DFT results

| compound | case | functional | remark | ²H QCC (C_Q) [MHz] | electric-field-gradient (EFG) asymmetry η |
|---|---|---|---|---|---|
| amorphous 3:1:1 indium-gallium-zinc oxide | H atom (of a hydroxyl; nearest O at 0.975 and 2.06 Å; its O has Zn at 2.12 Å (which has 4 O), In at 2.22 Å (6 O), In at 2.23 Å (5 O)) at interstitial H (charge +1; as a hydroxyl; nearest metals In at 2.5 Å, Zn at 2.6 Å, In at 2.8 Å, In at 2.8 Å and Zn at 2.8 Å) | LAK on r2SCAN geometries | such values missed their lab check, which had only other elements; a learned potential made the glass; includes a lasting rearrangement of the glass | 0.270 | 0.03 |
| amorphous 2:2:1 indium-gallium-zinc oxide | H atom (of a hydroxyl; nearest O at 0.992 and 1.74 Å; its O has Ga at 2.06 Å (which has 5 O), Zn at 2.09 Å (5 O), Zn at 2.10 Å (4 O)) at interstitial H (charge -1; as a hydroxyl; nearest metals Zn at 2.5 Å, Ga at 2.5 Å, In at 2.8 Å, Zn at 2.8 Å and In at 3.0 Å) | r2SCAN | such values missed their lab check, which had only other elements; a learned potential made the glass; metals trap two of the electrons, and in HSE06 such forms are almost never as stable as charge +1 | 0.217 | 0.05 |
| amorphous InGaZnO4 of low density (5.53 g/cm³) | H atom (of a hydroxyl; nearest O at 0.987 and 1.96 Å; its O has Ga at 2.05 Å (which has 4 O), In at 2.30 Å (6 O), In at 2.39 Å (5 O)) at an O vacancy holding two H (charge +2; as one H on metal and a hydroxyl; the missing O was bonded to 2 In, 1 Ga and 1 Zn; nearest metals Ga at 1.7 Å, Zn at 2.0 Å, In at 2.6 Å, In at 2.9 Å and Ga at 3.1 Å) | LAK on r2SCAN geometries | such values missed their lab check, which had only other elements; a learned potential made the glass | 0.234 | 0.03 |
| amorphous In2O3 | H atom (neighbours In at 1.89 Å (which has 4 O), In at 1.91 Å (5 O); nearest O at 2.80 and 2.92 Å) at an O vacancy holding one H (charge +1; as H on metal; the missing O was bonded to 3 In; nearest metals In at 1.9 Å, In at 2.0 Å, In at 2.9 Å, In at 3.6 Å and In at 3.7 Å) | HSE06 on r2SCAN geometries | such values missed their lab check, which had only other elements; a learned potential made the glass | 0.067 | 0.15 |